Q: What does rev-vdW-DF2 give for Pt(PF3) adsorbed on Si-terminated PtSi(011) (axes b < a < c) precovered with 12.7 Pt per nm² (1.58 nm² cell) (remark: the surface itself rearranges; the layer rearranges into a lower form than its reference; an adsorbed state may be short-lived; the layer is metastable)?
A: The nearest surface Si distance from adsorbate Pt is 2.46 Å, the shortest Pt-Pt bond length at the adsorbate/surface interface is 2.63 Å, the d_Pt–P of the adsorbed species is 2.15 Å and the d_F–P of the adsorbed species is 1.57 Å.